Computed values

Nb9Pd25Ge2 (Immm, No. 71), intermediate defect pair by hybrid DFT (HSE06) => density of states within about 0.4 eV of the Fermi energy 0.378 states/eV per atom
Ti3Sn (I4/mmm, No. 139), Nb replacing Ti (NbTi) (site 1 of 2), 1 of 27 replaced by DFT-PBEsol => substitution energy 0.55 eV
MgSc2Sn (P4/mmm, No. 123) by GAM => density of states within about 0.4 eV of the Fermi energy 0.996 states/eV per atom
CsReCl6, (11-20)-oriented film, slab thickness of about 14 Å, surface indexed in the ordered cell by hybrid DFT (HSE06) => maximum site-projected spin moment 1.372 Bohr magnetons